1. removal of one oxygen atom from an isolated MnOF molecule to leave MnF: CCSD(T)//ωB97X-D3(BJ) (remark: not checked against measurements) bond dissociation energy at 0 K 3.96 eV
2. gas-phase dissociation tBuCOOH → (CH3)3CCO + OH, parent molecule: pivalic acid: r²SCAN-D4//ωB97X-D3(BJ) (remark: not checked against measurements) bond dissociation energy at 0 K 4.48 eV
3. removal of one chlorine atom from an isolated ICl2 molecule to leave ICl: ωB97M-V//ωB97X-D3(BJ) (remark: not checked against measurements) bond dissociation energy at 0 K 0.82 eV
4. the gas-phase dissociation Co(SiCl3)(CO) → Co(CO) + SiCl3: r²SCAN-D4//ωB97X-D3(BJ) (remark: not checked against measurements) bond dissociation energy at 0 K 2.75 eV
5. removal of one fluorine atom from an isolated AlHF molecule to leave AlH: PBE0-D3(BJ)//ωB97X-D3(BJ) (remark: not checked against measurements) bond dissociation energy at 0 K 5.26 eV
6. gas-phase dissociation Et2S → CH3CH2SCH2 + CH3, parent molecule: diethyl sulfide: ωB97M-V//ωB97X-D3(BJ) (remark: not checked against measurements) bond dissociation energy at 0 K 3.45 eV
7. removal of one chlorine atom from an isolated LaCl3(PH3) molecule to leave LaCl2(PH3): B2GP-PLYP-D3(BJ)//ωB97X-D3(BJ) (remark: not checked against measurements) bond dissociation energy at 0 K 5.54 eV
8. gas-phase dissociation AlMe2(hfac) → AlMe(hfac) + CH3, hfac: hexafluoroacetylacetonato: ωB97M-V//ωB97X-D3(BJ) (remark: not checked against measurements) bond dissociation energy at 0 K 2.61 eV
9. gas-phase dissociation GeEt → Ge + C2H5: ωB97M-V//ωB97X-D3(BJ) (remark: not checked against measurements; an atom's spin-orbit lowering may be too small) bond dissociation energy at 0 K 2.42 eV
10. gas-phase dissociation CH2NHMe → MeN=CH2 + H, parent molecule: methylaminomethyl radical: CCSD(T)//ωB97X-D3(BJ) (remark: not checked against measurements) bond dissociation energy at 0 K 1.43 eV
11. the gas-phase dissociation IrF(NH2) → IrF + NH2: CCSD(T)//ωB97X-D3(BJ) (remark: not checked against measurements; includes a large, rough spin-orbit shift; a ground state's spin is unsure) bond dissociation energy at 0 K 3.84 eV
12. gas-phase dissociation MoCpCl → MoCp + Cl: B2GP-PLYP-D3(BJ)//ωB97X-D3(BJ) (remark: not checked against measurements) bond dissociation energy at 0 K 5.49 eV